{"formula": "PbSrIr2O6", "sg": "P-6m2", "xc": "r2SCAN meta-GGA", "average DOS within approximately ±0.2 eV of the Fermi level [states/eV per atom]": 0.460}
{"formula": "La2LuAlO6", "sg": "P-6m2", "xc": "r2SCAN meta-GGA", "CBM effective mass [m₀]": 0.45}